Computed values

We ran hybrid DFT (HSE06) on Ni2RhAl in P4/mmm (remark: doubtful: it relaxed to a cell whose proportions differ from the given one's by over 8%) and found that its enthalpy of formation is -0.6 eV/atom.
We ran DFT-PBEsol on BaSr2TiSn2O9 in P3m1 and found that its enthalpy of formation is -2.6 eV/atom.
We ran optB88-vdW on TaAu₄ in C2/m, #12 (remark: doubtful: it includes the strain energy of another functional's geometry) and found that its enthalpy of formation is 0.0 eV/atom.
When BaMgAg₂V₂O₈ in P3̄, #147 (+2.25% uniaxial strain along [1-100]) is calculated with HSE06+BSE, the binding energy E_b of the lowest-energy direct exciton is 0.948 eV, the first bright exciton energy E_X is 3.737 eV and the n(589 nm) with excitonic effects is 2.164.